First-principles data

Crystal; System; Theory; Remark; Quadrupole coupling constant C_Q of ¹¹⁵In [MHz]
low-density a-InGaZnO4 (ρ = 5.53 g/cm³); "In atom (bonded to 4 O; 2.92 Å from the defect) at an O vacancy (charge 0; the missing O was bonded to 3 In and 1 Zn; nearest metals In at 1.7 Å, Zn at 2.0 Å, In at 2.5 Å, In at 2.9 Å and In at 2.9 Å)"; LAK on r2SCAN geometries; "such values missed their lab check, which had only other elements; a learned potential made the glass"; 174